First-principles data

Task: estimate the RPBE//rev-vdW-DF2 result for cyclo[CH(SiCl3)CHCHCHCH](ads) on Mo5Si3(110), Si-terminated (remark: the same calculation in rev-vdW-DF2 missed its lab check).
Answer: adsorption energy E_ads (negative = bound) -0.29 eV and formation energy ΔE_f with respect to gaseous HCl, SiH4, CH4 and H2 4.23 eV

Task: estimate the HSE06 on r²SCAN geometries result for an O atom (bonded to 1 In, 1 Ga and 2 Zn; 3.72 Å from the defect) at an O vacancy holding one H (charge -1; as H on metal; the missing O was bonded to 1 Ga and 2 Zn; nearest metals Zn at 1.2 Å, Zn at 1.8 Å, Ga at 1.9 Å, Zn at 3.3 Å and Ga at 3.8 Å) in a-InGaZnO4 at a low density of 5.53 g/cm³ (remark: such values missed their lab check; a learned potential made the glass; it may ionize in a larger cell; metals trap two of the electrons, and in HSE06 such forms are almost never as stable as charge +1).
Answer: ¹⁷O quadrupole coupling constant (C_Q) -3.12 MHz

Task: estimate the DFT-HSE06 result for an N vacancy near the heterointerface of Al0.5Ga0.5N grown pseudomorphically on GaN(0001) (interface 1: Ga-polar GaN(0001) in contact with Al0.5Ga0.5N, site 6.1 Å into Al0.5Ga0.5N with 2 Al and 2 Ga neighbours) (remark: one site in one model).
Answer: net magnetic moment (spin only) in charge state +3 0.00 μ_B and nearest Ga–Ga spacing across the vacancy for q = +3 3.97 angstrom

Q: What does rev-vdW-DF2//r²SCAN+rVV10 give for the reaction LaH* + 2 Cl* → La vacancy + LaHCl2(g) at a top La atom (originally bonded to 8 Cl) on (10-10) LaCl3 surface (1.96 nm² supercell) (remark: not checked against measurements)?
A: The E_des of the etch product is 4.69 eV.

Q: What does DFT-HSE06 give for Ga on Al's site next to interstitial H in alpha-Al2O3 in R-3c (net spin 0 μB at charge +1 and 1 μB at charge 0, in a metastable form at charge 0) (remark: one charge is never the lowest (negative U); from an extrapolated curve; such values missed their lab check)?
A: The Franck–Condon energy E_FC in final charge state 0, from the ground-state geometry of initial charge state +1 is 1.75 eV and the Huang–Rhys factor in charge state 0, starting from the geometry of charge state +1 is 31.

Task: estimate the DFT-HSE06 result for the Mn-Sc pair (Mn_Ga–Sc_Ga) in GaN (charge 0, spin 2, about Cs symmetry, nucleus: Ga with 4 N at 1.94 to 1.95 Å, 3.28 Å from the atom with the most spin, mean of 2 alike) (remark: the isotropic part lacks core polarization).
Answer: ⁶⁹Ga principal hyperfine coupling constant (smallest in magnitude) 10.4 MHz, middle principal value of A(⁶⁹Ga) by magnitude 11.1 MHz and ⁶⁹Ga principal hyperfine coupling constant (largest in magnitude) 12.9 MHz

Q: What does DFT-HSE06 give for N on O's site next to Ti on Zr's site in monoclinic ZrO2 in P21/c (in its lowest form at each charge) (remark: not checked against measurements)?
A: The minimum eigenvalue of the elastic dipole tensor P(q = -1), electron chemical potential at the VBM (positive for a defect that expands the host) is -9.2 eV, the intermediate principal value of the elastic dipole tensor (positive = expansive) for charge state -1, Fermi level at the VBM is -5.0 eV and the P_max(q = -1, E_F = E_VBM), largest eigenvalue of the elastic dipole tensor (positive = expansion) is -2.4 eV.

Q: What does DLPNO-CCSD(T)/CBS//B3LYP-D4 plus ωB97M-V/SMD solvation give for the oxidation of the Ge–Si bond in the SiGe cluster model GeH2F-SiH3 by HO2⁻ in water (1 M etchant, +3 explicit H2O, multi-step oxidation) (remark: this method missed its lab check; no saddle was found, so a constrained structure stands in for it)?
A: The free energy of the third transition state (Ge-Si bond breaking) with respect to the isolated reactants at 25 °C is -2.7 kJ/mol.

Task: estimate the optB86b-vdW result for a bilayer of GaSe-type Ga2SSe (S-Ga-Ga-Se from the bottom) on SnS2 sliding from AbC AccA to AbC BaaB stacking (stacking written from the bottom layer up, anion sites capitalized, lattice mismatch fully accommodated by strain) (remark: not checked against measurements; sensitive to the choice of valence shells).
Answer: interlayer binding energy (in AbC AccA stacking) 19.22 meV/Å², activation energy for interlayer sliding from AbC AccA stacking 16.39 meV per unit cell, sliding barrier normalized by interface area, starting from AbC AccA stacking 1.400 meV/Å^2, ΔE_slide out of AbC BaaB stacking 14.80 meV per unit cell and interlayer shear strength (τ_max) starting from AbC AccA stacking 318 MPa

Task: estimate the r²SCAN molecular dynamics result for one impact of a neutral 25 eV Ar atom on H-terminated Si(111) with 5.2 H per nm² replaced by Br (perpendicular incidence, target point 0.1 Å from the highest Si, line 0.11 Å from H lying 1.5 Å above the top and 0.10 Å from Si lying at the top, substrate at 0 K, depth zero at the host's highest atom and negative above it) (remark: one trajectory, not a mean).
Answer: ΔPE at 1.2 fs -0.03 eV, ΔPE at 7.1 fs 0.09 eV, ΔPE at 13 fs 1.02 eV, ΔPE at 19 fs 4.93 eV, ΔPE at 22.1 fs 7.28 eV and ΔPE at 26.5 fs 4.29 eV

Q: What does rev-vdW-DF2 give for Rh(CH2CHCH2)(CO) adsorbed on the Al(CH3)-precovered (4.0 nm⁻²), Al/Rh-terminated RhAl(110) surface (supercell area of 1.01 nm²) (remark: this method missed its lab check on clean surfaces)?
A: The E_form using solid Rh and CH4, H2O and H2 gases as references is 3.45 eV and the shift in adsorption energy vs. the clean surface (positive if weaker) is 0.01 eV.

Task: estimate the harmonic transition-state theory on rev-vdW-DF2 result for the reaction IrCp(CO)2* → IrCp(CO)* + CO* on Ir(211) precovered with 5.5 H per nm² (supercell area of 1.82 nm²) (remark: this method missed its lab check on clean surfaces' barriers; may be too fast, as any rise to the separated fragments isn't counted).
Answer: log₁₀ of the reaction probability per gas-surface collision at 300 °C, without blocking by the layer 0.0